Calculated properties

1. InGa<sub>4</sub>Sb<sub>3</sub>Te<sub>3</sub> (Pmm2): DFT (PBEsol) E<sub>f</sub> -0.16 eV/atom
2. Ag4ICl3 (Pm-3m): DFT (PBEsol) E<sub>f</sub> -0.38 eV/atom
3. ordered SrSe<sub>0.25</sub>S<sub>0.75</sub> (Cmmm): PET-OMat-S (machine-learned potential) E<sub>f</sub> -2.13 eV/atom
4. LuScGe<sub>2</sub>O<sub>7</sub> (C2): SevenNet-l3i5 (machine-learned potential) E<sub>f</sub> -2.60 eV/atom
5. Ta<sub>2</sub>AlC (R3m): AM05 (remark: doubtful: it includes the strain energy of another functional's geometry) E<sub>f</sub> -0.56 eV/atom
6. IrAg<sub>7</sub> (Fm-3m): rMS-RPBEl E<sub>f</sub> 0.19 eV/atom
7. WPt<sub>2</sub>Cu (P4/mmm): hybrid DFT (HSE06) (remark: doubtful: it includes the strain energy of another functional's geometry) E<sub>f</sub> -0.31 eV/atom
8. Cs<sub>4</sub>H<sub>4</sub>S<sub>2</sub>TeSe (Cm): DFT (LDA) E<sub>f</sub> -0.79 eV/atom